At the r²SCAN+rVV10 level, La5As4S [Immm] shows an average Bader charge of La of 1.66 e, an average Bader charge of As of -1.71 e and an average Bader charge of S of -1.45 e.

At the r2SCAN level, orthorhombic Cu₂InSn intermetallic [#38] shows an average Bader charge of Cu of -0.30 e, an average Bader charge of In of 0.38 e and an average Bader charge of Sn of 0.23 e.